1. AgBa2BiO6 [R-3]: DFT (PBE) net magnetic moment 0.00 μB per atom